Computed values

PET-OMat-S (machine-learned potential) predicts that HfVSb (I4/mmm) (+1% isotropic strain within the (110) plane) has a volume of 19.6 Å³ per atom.